{"formula": "a shorted capacitor of wurtzite GaN (0001) between MoSi2(110) electrodes", "case": "8 cation planes thick, tetragonal MoSi2 strained to fit the film, single domain, at the interface that the polarization points away from", "xc": "r²SCAN+rVV10", "remark": "not checked against measurements; the electrode is strained by up to 5.8%; an electrode reconstructed; an interface reacted", "surface density of contacts between the film's Ga and the electrode's Mo [per nm²]": 5.1, "shortest Ga(film)–Mo(electrode) distance [Å]": 3.09, "⟨d⟩ of Ga(film)–Mo(electrode) contacts [Å]": 3.23}